| Formula | Space group | Case | Method | Result |
|---|---|---|---|---|
| CaSc3O5 | Cmcm | - | DFT (r2SCAN) | bulk modulus B 165 GPa |
| ordered Ba0.25Ca1.75N | P21/m | - | DFT (LDA) | shear modulus of elasticity 23 GPa; E-modulus 59 GPa |
| TaRu3C | Pm-3m | H_i | DFT (r2SCAN) | binding energy of a single interstitial H atom -0.40 eV; lattice volume expansion due to a single hydrogen interstitial 6.2 Å³; difference in total cell magnetic moment (with minus without one interstitial H atom) 0.00 μ_B |
| Gd7HfV7SiO32 | Fmm2 | - | hybrid DFT (HSE06) | mean atomic volume 13.7 Å^3/atom |
| Zr9Ta7N24 | R-3 | - | DFT (r2SCAN) | magnetization M 0.00 μB/atom |
| In3TaTe4 | Pnma | - | hybrid DFT (HSE06) | calculated bandgap 1.39 eV |
| Ti2Ni3Pd3 | P3m1 | - | DFT (r2SCAN) | ΔEf -0.50 eV per atom |
| ordered TiGe0.125Si0.875 | P-1 | - | DFT (r2SCAN) | density ρ 4.55 g/cc; decomposition energy (negative if stable) 8 meV per atom; cohesive energy per atom 5.40 eV per atom; DOS at EF 0.24 per eV per atom |
| MnHf2O5 | Cmcm | - | hybrid DFT (HSE06) | calculated bandgap 4.62 eV |
| CaFe2AsN | Cmcm | - | DFT (r2SCAN) | magnetization M 0.00 μB/atom |
| KCuCr2O4 | P-3m1 | - | r2SCAN+U | ΔEf -1.94 eV per atom |
| Ca12Be17O29 | F-43m | - | DFT (r2SCAN) | magnetization M 0.00 μB/atom |
| TmHfN2 | I41/amd | (100)-oriented surface | DFT (r2SCAN) | WF 1.66 eV |
| Ti12O25 | C2/m | - | DFT (r2SCAN) | ΔEf -3.22 eV per atom |
| BaCaLaAlSe5 | Fmmm | - | r2SCANh | magnetization M 0.00 μB/atom |
| TaW10Mo3As | P4mm | - | DFT (r2SCAN) | mean atomic volume 16.0 Å^3/atom |